DFT results

Crystal, Space group, System, Theory, Result, experiment
tetragonal lead titanium oxide, P4mm, "-1.5% biaxial strain in the (110) plane, other dimensions held", DFT-PBEsol, lowest ω_opt(Γ) (< 0 if imaginary) 86.70 cm-1; mean clamped-ion dielectric constant 7.418; static refractive index n(0) averaged over directions 2.724, "unstrained PbTiO3 (P4mm): electronic permittivity 7 (300 K); unstrained PbTiO3 (tetragonal, P4mm): refractive index 2.75 (at 589 nm)"
WRh, P4/mmm, -, DFT-PBE, lowest ω_opt(Γ) (< 0 if imaginary) 134.2 cm-1, -
Al2PSb, P-4m2, -, DFT-PBE, lowest ω_opt(Γ) (< 0 if imaginary) 97.73 cm-1, -
TiCo2Al, P4/mmm, -, DFT-PBE, lowest ω_opt(Γ) (< 0 if imaginary) 182.8 cm-1, -
PbSiBi2, P3m1, -, PET-MAD-S 1.6 (machine-learned potential), lowest ω_opt(Γ) (< 0 if imaginary) 24.67 cm-1, -
GeSi5, Pmma, at 3 GPa, DFT (r2SCAN), lowest ω_opt(Γ) (< 0 if imaginary) 86.50 cm-1, -
WSeTe, P63mc, +0.75% biaxial strain in the (0001) plane, PBE+D3(BJ), lowest ω_opt(Γ) (< 0 if imaginary) 27.11 cm-1, -
BiScO2Te, I4mm, -, MACE-MPA-0 (machine-learned potential), lowest ω_opt(Γ) (< 0 if imaginary) 48.90 cm-1, -
ordered Cd0.25Hg0.25Zn0.5S, P3m1, -, DFT-PBEsol, lowest ω_opt(Γ) (< 0 if imaginary) 29.06 cm-1, -
SnZnNa2O4, C2221, -, MACE-MPA-0+D3(BJ) (machine-learned potential), lowest ω_opt(Γ) (< 0 if imaginary) 54.14 cm-1, -
HfRu2IrO8, Pmmm, -, MACE-MPA-0 (machine-learned potential), lowest ω_opt(Γ) (< 0 if imaginary) 62.75 cm-1, -
ordered MoTe1.5S0.5, -, free-standing 2D crystal, Stillinger-Weber (force field), lowest ω_opt(Γ) (< 0 if imaginary) 92.40 cm-1, -
AlBN2, Pmma, at 3 GPa, rev-vdW-DF2, lowest ω_opt(Γ) (< 0 if imaginary) -130.5 cm-1, -
Co4Mn3, R-3m, -, MEAM (force field), lowest ω_opt(Γ) (< 0 if imaginary) 55.53 cm-1, -
rubidium chloride, Pm-3m, +3% biaxial strain in the (111) plane, DFT-PBE, lowest ω_opt(Γ) (< 0 if imaginary) 61.40 cm-1; mean clamped-ion dielectric constant 2.542; static refractive index n(0) averaged over directions 1.595; Δn (ne − no) 0.009, "unstrained RbCl (Fm-3m): electronic permittivity 2.18 (298 K); unstrained RbCl (cubic, Fm-3m): refractive index 1.493 (at 589 nm, 298 K)"
BiSbSe3, R3m, -, PET-OMAD-S+D3(BJ) (machine-learned potential), lowest ω_opt(Γ) (< 0 if imaginary) 52.08 cm-1, -
MoSeTe, P-3m1, +3% biaxial strain in the (0001) plane, PET-OMAD-S+D3(BJ) (machine-learned potential), lowest ω_opt(Γ) (< 0 if imaginary) 33.48 cm-1, -
ZrGeTe, P4/nmm, +1.2% uniaxial strain along [001], DFT (LDA), lowest ω_opt(Γ) (< 0 if imaginary) 96.38 cm-1, -
ordered TiVSi1.5Ge0.5, Pmmm, -, PET-OMat-S (machine-learned potential), lowest ω_opt(Γ) (< 0 if imaginary) 22.51 cm-1, -
Ba3GeS4, Pm-3m, -, DFT-PBEsol, lowest ω_opt(Γ) (< 0 if imaginary) -213.1 cm-1, -
FeTaSb, F-43m, on the lattice of VFeSb, DFT-PBE, lowest ω_opt(Γ) (< 0 if imaginary) 205.4 cm-1, -
WReO6, P4/mbm, -, PET-OMAD-S (machine-learned potential), lowest ω_opt(Γ) (< 0 if imaginary) 37.07 cm-1, -
BP, -, sheet, DFT (LDA), lowest ω_opt(Γ) (< 0 if imaginary) 315.6 cm-1, -
Ga2TeSe, P63mc, -, DFT (LDA), lowest ω_opt(Γ) (< 0 if imaginary) 18.21 cm-1, -
SrCu2O3, Cmmm, at 3 GPa, DFT-PBEsol, lowest ω_opt(Γ) (< 0 if imaginary) 117.0 cm-1, -
BaSrTi2O6, Amm2, -, DFT-PBEsol, lowest ω_opt(Γ) (< 0 if imaginary) -50.89 cm-1; mean clamped-ion dielectric constant 6.172; static refractive index n(0) averaged over directions 2.484, "Ba0.5Sr0.5TiO3 (alloy, Pm-3m): electronic permittivity 5.48 (298 K, square of refractive index, film deposited at 50% OMR, refractive index squared); Ba0.5Sr0.5TiO3 (alloy, perovskite, Pm-3m): refractive index 2.19 (film, at 850 nm, average over 800-900 nm, Swanepoel envelope)"
beta-lutetium borate, -, on the lattice of InBO3, DFT-PBE, lowest ω_opt(Γ) (< 0 if imaginary) 82.14 cm-1; mean clamped-ion dielectric constant 3.491; static refractive index n(0) averaged over directions 1.869; Δn (ne − no) -0.102, -
ordered CdS0.5Se0.5, Pmn21, -, DFT-PBEsol, lowest ω_opt(Γ) (< 0 if imaginary) 36.00 cm-1, -
ordered HgSe0.5Te0.5, R3m, at 1.5 GPa, MACE-MPA-0 (machine-learned potential), lowest ω_opt(Γ) (< 0 if imaginary) 21.71 cm-1, -
rutile (titania), -, "+1.5% biaxial strain in the (001) plane, other dimensions held", GFN1-xTB (tight binding), lowest ω_opt(Γ) (< 0 if imaginary) -185.9 cm-1, -
Nb3Zr3CN5, Cm, -, PET-OMAD-S (machine-learned potential), lowest ω_opt(Γ) (< 0 if imaginary) 159.9 cm-1, -
Ti3TaO8, Cmmm, -, PET-OMat-S (machine-learned potential), lowest ω_opt(Γ) (< 0 if imaginary) 100.3 cm-1, -